Compound  Space group  System  Functional  Remark  Band gap at the r2SCAN maximum stress [eV]
CaO  Fm-3m  in shear on (001) along [110], other stresses relaxed  r2SCAN  on a coarse k-mesh that may miss the band edges  3.56
InAs  No. 216  pure shear stress on the (110) plane in the [001] direction  HSE06 on r²SCAN geometries  on a coarse k-mesh that may miss the band edges  0.00
GaSb  No. 216  pure shear stress on the (111) plane in the [1$\bar{1}$0] direction  r2SCAN  on a coarse k-mesh that may miss the band edges  0.00
AlAs  No. 216  pure shear stress on the (110) plane in the [1$\bar{1}$0] direction  HSE06 on r²SCAN geometries  on a coarse k-mesh that may miss the band edges  0.00